[DFT-r2SCAN] tetragonal Hf₂NbIn (P4/mmm), (100) surface plane, 2 Hf termination above NbIn and, on the other side, NbIn termination above 2 Hf: mean surface energy = 2.01 J/m², mean tensile surface stress averaged over directions = 1.2 N/m
[DFT-r2SCAN] monoclinic Cu₂Ru₃O₈ (C2/m), (100) surface plane, Cu termination above 3 O: work function = 5.5 eV
[r2SCAN+rVV10] tetragonal Tl₃BiCl₆ (P4₂/m), (110) surface plane, a half-occupied layer of Tl termination above Cl: tensile surface stress averaged over directions = 0.1 N/m
[DFT-r2SCAN] ZnMoO4 (P2/c): nearest neighbours (Mo–O) = 1.78 Å, nearest neighbours (Zn–O) = 2.01 Å